First-principles data

free-standing (011) slab of polar orthorhombic (Pca21) Hf0.5Zr0.5O2 with 8 cation layers, c-axis bulk polarization, alternating hafnium and zirconium planes, uncovered surfaces, face polarity assigned as cut / r²SCAN+rVV10 (remark: not checked against measurements; the film left that phase as it relaxed, and what it became depends on the search) / distance between cation planes 7 and 8, counting from the positively polarised side: 1.130 Å
free-standing (011) slab of polar orthorhombic (Pca21) HfO2 with 8 cation layers, spontaneous polarization along c, positive termination gains 2 F⁻ and negative termination has 2 O swapped for F, both per 37 Å² / r²SCAN+rVV10 (remark: not checked against measurements; it may have no barrier to the lower form; only metastable) / distance between cation planes 7 and 8, counting from the positively polarised side: 1.713 Å